Computed values

- NiCo₂PtB₄ (Pm), under biaxial strain of -1.5% in the (100) plane, other dimensions fixed: DFT-r2SCAN mean distance to the nearest neighbour 1.949 Å, shortest distance from Ni to its first shell of neighbours 2.069 Å, longest distance from Ni to its first shell of neighbours 2.194 Å
- FeCaF₄ (I4/mcm), under biaxial strain of +1.2% in the (001) plane: DFT-PBEsol net moment 0.67 μB/atom